First-principles data

Calculations on V_C near the SiO₂/4H-SiC(11̄00) interface (0.2 Å into the 4H-SiC from interface 2, at a site bonded to 1 O + 3 Si) with r²SCAN (remark: one site in one model; one charge is only metastable; the defect moves or rebonds away from this site; includes a wider rearrangement of the stack; the same calculation in HSE06 missed its lab check) yield an ε(+2/+1) − E_VBM, 4H-SiC of -0.16 eV, an ε(+2/0) − E_VBM, 4H-SiC of -0.16 eV, an ε(+1/0) − E_VBM, 4H-SiC of -0.17 eV, an ε(0/-1) − E_VBM, 4H-SiC of 3.53 eV, an ε(0/-2) − E_VBM, 4H-SiC of 3.36 eV and an ε(-1/-2) − E_VBM, 4H-SiC of 3.19 eV.